{"compound": "Al2GeSe", "space_group": "I-42d", "system": "-2.4% biaxial strain in the (001) plane", "method": "r2SCAN meta-GGA", "volume [Å³/atom]": 23}
{"compound": "HgZn5S5Se", "space_group": "P3m1", "method": "M11", "calculated smallest direct gap [eV]": 6.656, "median energy of the optical transitions [eV]": 12.02}
{"compound": "Zn6SnSiNF", "space_group": "F-43m", "method": "vdW-DF3-opt1", "formation energy [eV/atom]": 0.2}
{"compound": "Ru8Cu", "space_group": "I4/mmm", "method": "r2SCAN+rVV10", "calculated band gap [eV]": 0.0}
{"compound": "CaInI3", "space_group": "P21/m", "method": "vdW-DF3-opt1", "volume [Å³/atom]": 40}
{"compound": "Nb6FeRu", "space_group": "Pm-3", "method": "DFT (PBEsol)", "volume [Å³/atom]": 16}
{"compound": "neptunium tetrabromide", "space_group": "I4_1/amd", "system": "+1.5% biaxial strain in the (100) plane", "method": "optB86b-vdW+U+SOC", "largest spin moment on one atom [μB]": 2.242, "largest orbital moment on one atom, in size [μB]": 0.122}
{"compound": "LaNiO2", "space_group": "P4/mmm", "system": "at 15 GPa", "method": "HSE06 hybrid DFT", "volume [Å³/atom]": 12}